{"compound": "single-silanol-terminated (101) surface of α-cristobalite SiO2 with a hydroxyl density of 4.9 nm⁻²", "system": "etch step (*O)3Si(SH) + HF(g) + H2O(g) → (*O)2SiF(SH) + *OH + H2O(g) (HF breaking the Si-O back bond, with H2O as the proton's relay), lateral cell size: 1.63 nm²", "method": "HSE06-D3(BJ)//r²SCAN+rVV10 with a ωB97M-V cluster correction", "remark": "not checked against measurements", "combined adsorption energy E_ads of both molecules in the pre-reaction complex (negative if favourable) [eV]": -1.25, "energy of reaction for infinitely separated reactants and products [eV]": 0.50, "ΔE (separated reactants → adsorbed products) [eV]": -0.02}